{"formula": "amorphous In₂O₃", "case": "In atom (bonded to 6 O at 2.10 to 2.29 Å) (the higher in coupling of 2 such), quenched sample no. 7, free of defects", "xc": "HSE06 on r²SCAN geometries", "remark": "such values missed their lab check, which had only other elements; a learned potential made the glass", "nuclear quadrupole interaction constant C_Q(¹¹⁵In) [MHz]": 272}
{"formula": "amorphous oxide of In and Zn in the atomic ratio 5:1", "case": "In atom (bonded to 6 O; 3.83 Å from the defect) at an O vacancy (charge 0; the missing O was bonded to 2 In and 2 Zn; nearest metals In at 1.6 Å, Zn at 1.9 Å, In at 2.2 Å, Zn at 2.7 Å and In at 3.8 Å)", "xc": "HSE06 on r²SCAN geometries", "remark": "such values missed their lab check, which had only other elements; a learned potential made the glass; it may ionize in a larger cell", "nuclear quadrupole interaction constant C_Q(¹¹⁵In) [MHz]": -190}